Computed values

Compound & Space group & System & Functional & Ballistic conductance per area (across the (001) plane) [×10¹⁵ S/m²] & Ballistic conductance per area (across the (100) plane) [×10¹⁵ S/m²] & Ballistic conductance per area (across the (110) plane) [×10¹⁵ S/m²] & Ballistic conductance per area (across the (101) plane) [×10¹⁵ S/m²] & Ballistic conductance per area (across the (111) plane) [×10¹⁵ S/m²] \\
\hline
Y$_2$CoGa$_8$ & #123 & r2SCAN structure & LAK & 0.299 & 0.570 & 0.595 & 0.549 & 0.579 \\